Computed values

1. hexagonal Zr2N2Te (11-20) surface (space group P6_3/mmc), film 5.5 angstroms in thickness: HISS computed smallest direct gap 1.690 eV